Computed values

Calculations on MoO2Cl2 adsorbed on a full inhibitor layer of bis(dimethylamino)dimethylsilane (bound by SiMe2(NMe2)2 + H* → SiC4H12N* + C2H7N; 2.1 per nm²), less one molecule per cell, on amorphous SiO2 with 4.1 OH/nm² (simulation cell cross-section 1.45 nm²) with transition-state theory on optB88-vdW//r2SCAN+rVV10 (remark: not checked against measurements; a better pose may have been missed; one patch of a glass that a learned potential made; the reference layer relaxed to a lower form; the slab has a lower form; with estimated vibrations) yield an Arrhenius parameter E_a of molecular desorption at 400 °C of 0.70 eV, a 250 °C rate constant for desorption as the intact molecule, as log10(k/s⁻¹) of 11.2 and a 400 °C rate constant for desorption as the intact molecule, as log10(k/s⁻¹) of 12.7.